compound, space group, functional, result
ZrTa2C3, "Immm, no. 71", r²SCAN+rVV10, formation energy -0.8 eV per atom
yttrium arsenide, "P63/mmc, no. 194", r²SCAN+rVV10, calculated band gap 0.0 eV